Simulation summary

cubic TaC in Fm-3m, unsupported (100) film with a thickness of 1.34 nm, made, 6-layer slab by PBEsol on rescaled r2SCAN geometries (remark: not checked against measurements) → E − E_bulk per atom at 0 K 0.179 eV per atom, excess energy normalized by the nominal surface area at 0 K 1.74 J/m2
tetragonal Al3Os2 in I4/mmm, freestanding 0.63-nm-diameter nanowire oriented along the [110] direction, 10 atoms/cell, cell formula Al6Os4 by RPBE on rescaled r2SCAN geometries (remark: not checked against measurements) → E − E_bulk per atom at 0 K 1.172 eV per atom, excess energy normalized by the nominal surface area at 0 K 2.11 J/m2
OsSi in Pm-3m, free-standing 1.87 nm thick (110) film, 9 atomic layers by DFT-r2SCAN (remark: not checked against measurements) → E − E_bulk per atom at 0 K 0.158 eV per atom, excess energy normalized by the nominal surface area at 0 K 1.87 J/m2
cubic Ni in Fm-3m, unsupported (111) film with a thickness of 0.2 nm, made, number of atomic layers N = 1 by r2SCAN on rescaled PBEsol geometries (remark: not checked against measurements) → E − E_bulk per atom at 0 K 1.380 eV per atom, excess energy normalized by the nominal surface area at 0 K 2.11 J/m2
hexagonal Co in P63/mmc, unsupported (0001) film with a thickness of 2.38 nm, made, 12-layer slab by RPBE on rescaled PBEsol geometries (remark: not checked against measurements) → E − E_bulk per atom at 0 K 0.107 eV per atom, excess energy normalized by the nominal surface area at 0 K 1.87 J/m2
tetragonal Al3Ru2 in I4/mmm, unsupported (001) film with a thickness of 2.14 nm, made, 15 atomic layers thick, Al surface and Ru subsurface layers on each side, 1.26 Å apart before relaxation by RPBE on rescaled r2SCAN geometries (remark: not checked against measurements) → E − E_bulk per atom at 0 K 0.095 eV per atom, excess energy normalized by the nominal surface area at 0 K 1.18 J/m2
cubic Al2Pt in Fm-3m, unsupported (110) film with a thickness of 0.63 nm, made, 3-layer slab by DFT-r2SCAN (remark: not checked against measurements) → E − E_bulk per atom at 0 K 0.523 eV per atom, excess energy normalized by the nominal surface area at 0 K 1.53 J/m2
hexagonal TaSi2 in P6222, unsupported (10-10) film with a thickness of 1.2 nm, made, 17-layer slab, Si-terminated on both sides, outermost Si–Si interlayer spacing 0.66 Å before relaxation by RPBE on rescaled r2SCAN geometries (remark: not checked against measurements) → formation energy per atom relative to the bulk compound at 0 K (chemical potential of excess atoms taken from silicon in the diamond structure) 0.276 eV per atom, E_excess/A_nominal at 0 K (surplus atoms vs. diamond Si) 1.80 J/m2
cubic ZrN in Fm-3m, unsupported (111) film with a thickness of 3.04 nm, made, 23 atomic planes, top and bottom surfaces terminated by zirconium by DFT-r2SCAN (remark: not checked against measurements; magnetic here, unlike the bulk, perhaps spuriously) → energy per atom relative to the bulk crystal at 0 K (excess atoms referenced to Zr metal) 0.088 eV per atom, E_excess/A_nominal at 0 K (surplus atoms vs. metallic Zr) 1.78 J/m2
cubic Al2Au in Fm-3m, unsupported (100) film with a thickness of 1.7 nm, made, 11 atomic planes, top and bottom surfaces terminated by aluminum by RPBE on rescaled r2SCAN geometries (remark: not checked against measurements) → energy per atom relative to the bulk crystal at 0 K (excess atoms referenced to Al metal) 0.191 eV per atom, E_excess/A_nominal at 0 K (surplus atoms vs. metallic Al) 1.40 J/m2
Al3Ti in I4/mmm, free-standing 0.94 nm diameter [110] nanowire, D022 structure, 24 atoms per repeat, as Al18Ti6 by RPBE on rescaled r2SCAN geometries (remark: not checked against measurements) → E − E_bulk per atom at 0 K 0.669 eV per atom, excess energy normalized by the nominal surface area at 0 K 1.57 J/m2
hexagonal MoP in P-6m2, freestanding 1.66-nm-diameter nanowire oriented along the [10-10] direction, 84 atoms/cell, cell formula Mo42P42 by DFT-r2SCAN (remark: not checked against measurements; magnetic here, unlike the bulk, perhaps spuriously) → E − E_bulk per atom at 0 K 0.544 eV per atom, excess energy normalized by the nominal surface area at 0 K 2.50 J/m2